Calculated properties

Au, -0.8% uniaxial strain along [001]
functional: r²SCAN+D3(BJ)
electronic density of states near the Fermi level (within about 0.2 eV): 0.268 states/eV per atom
average Fermi velocity: 14.33 10⁵ m/s
strain-induced change in total energy: 0.175 meV atom⁻¹
stress along the uniaxial loading direction (positive for tension): -0.331 GPa

HfPbTe2Se2, freestanding sheet
functional: PBE
electronic density of states near the Fermi level (within about 0.2 eV): 0.399 states/eV per atom

Au2Na (Fd-3m), +0.75% uniaxial strain along [110]
functional: PBE
electronic density of states near the Fermi level (within about 0.2 eV): 0.245 states/eV per atom
strain-induced change in total energy: 0.272 meV atom⁻¹
stress along the uniaxial loading direction (positive for tension): 0.608 GPa

W2NbCN2 (P3m1)
functional: PW91
electronic density of states near the Fermi level (within about 0.2 eV): 0.338 states/eV per atom

MgAgC2 (P-6m2), at 6 GPa
functional: MS2
electronic density of states near the Fermi level (within about 0.2 eV): 0.271 states/eV per atom
average Fermi velocity: 8.334 10⁵ m/s

ZnPbF6 (P4/mmm)
functional: LDA+U
remark: doubtful
electronic density of states near the Fermi level (within about 0.2 eV): 0.374 states/eV per atom

RuCo2Si6 (P-3m1), +2% biaxial strain in the (11-20) plane, other dimensions held
functional: LDA
electronic density of states near the Fermi level (within about 0.2 eV): 0.369 states/eV per atom
average in-plane stress (σxx + σyy)/2 (tensile > 0): 8.047 GPa

NbMoAs2 (P-6m2)
functional: AM05
electronic density of states near the Fermi level (within about 0.2 eV): 0.705 states/eV per atom

Ba2SbI (P4/mmm)
functional: r²SCAN
electronic density of states near the Fermi level (within about 0.2 eV): 0.119 states/eV per atom

Ta2Nb3C5 (R-3m), +0.5% biaxial strain in the (0001) plane
functional: LDA
electronic density of states near the Fermi level (within about 0.2 eV): 0.377 states/eV per atom

ZrSSe (P-6m2), on the lattice of MoSSe
functional: PBE+D3(BJ)
electronic density of states near the Fermi level (within about 0.2 eV): 0.582 states/eV per atom

SmPtGa3 (I-4m2)
functional: WC
electronic density of states near the Fermi level (within about 0.2 eV): 2.603 states/eV per atom
near-EF spin polarization: 82.13 %
largest on-site spin moment: 5.589 μ_B